iseite (Mn$_2$Mo$_3$O$_8$) was studied in DFT (PBEsol), where its formation energy equals -1.8 eV per atom.